Calculated properties

r2SCAN meta-GGA predicts that monoclinic yttrium silver neptunium oxide (Y₂AgNpO₈) [C2/m, no. 12] (remark: Its Ag is formally divalent, but has no moment here. Opposed spins weren't tried, and may lie lower and have a far wider gap, so this state and its values may be false) has a volume of 14.4 Å³/atom.

r2SCAN+rVV10 shifted to the HSE06 gap predicts that CdInAsS [R3m] has a theoretical onset above band gap of 0.05 eV, an onset of direct absorption at 10 per μm of 2.33 eV, a direct absorption at 589 nm of 6.4 per μm and an efficiency of an ideal solar cell 0.5 μm thick by direct absorption of 27.7 %.

HSE06 hybrid DFT gives orthorhombic barium yttrium chromium oxide (BaYCrO₄) [Pnma, no. 62] a sizes of the largest moments within atomic spheres (Cr) of 2.42 μB.

r2SCAN+rVV10 predicts that C14H38N4NiO10 [P-1] has an energy above hull of 85 meV/atom, a cohesive energy of 4.23 eV/atom and a density of 1.54 g/cm³.

r2SCAN meta-GGA gives hexagonal Er-Ga compound ErGa₂ [P6/mmm, no. 191] a formation energy of -0.73 eV/atom.

r2SCAN meta-GGA predicts that monoclinic ordered CuBSe₁.₅S₀.₅ [C2, no. 5] has a mean Bader charge (Cu) of 0.44 e, a mean Bader charge (B) of 0.99 e, a mean Bader charge (Se) of -0.60 e and a mean Bader charge (S) of -1.07 e.

r2SCAN+rVV10 gives triclinic C₁₅H₁₇NO₄ [P1̄, no. 2] an energy above hull of 139 meV/atom, a cohesive energy of 4.94 eV/atom and a density of 1.45 g/cm³.

r2SCAN+rVV10 shifted to the HSE06 gap predicts that C14H10Cl2N2 [P21/c] has a refractive index at 589 nm (along a) of 1.67, a refractive index at 589 nm (along c) of 2.35 and a refractive index at 589 nm (along b) of 2.40.

r2SCAN+rVV10 gives rhombohedral potassium radium chloride (KRaCl₃) [R3̄, no. 148] a nearest neighbours (K–Cl) of 3.10 Å and a nearest neighbours (Ra–Cl) of 3.12 Å.

r2SCAN meta-GGA predicts that tetragonal Nb-Mo compound Nb₅Mo₃ [P4/mmm, no. 123] has a volume of 17.0 Å³/atom.

r2SCAN meta-GGA predicts that tetragonal Ni-Pd-Pt compound Ni₄PdPt₃ [P4mm, no. 99] has a site moments (Pd) of 0.26 μB.

r2SCAN meta-GGA predicts that orthorhombic Ca-Rh-Pd-Sn compound Ca₂RhPdSn₄ [Amm2, no. 38] has an elastic constant (C44) of 28.7 GPa, an elastic constant (C55) of 31.2 GPa and an elastic constant (C66) of 59.6 GPa.